DFT results

| Compound | Symmetry | System | Theory | Result |
|---|---|---|---|---|
| Mg9Si5 | P63/m, hexagonal | Sn atom occupying a Mg lattice site (4-fold site), 1 of 18 replaced | DFT-r2SCAN | lattice constant a 7.196 Å; lattice constant c 12.31 Å; average distance from the impurity site to the 4 nearest atoms 2.833 Å; change in average atomic volume 1.274 % |
| AuSn2Sb | R-3m, rhombohedral | - | DFT-PBEsol | elastic-constant Debye temperature T_D 177.7 K |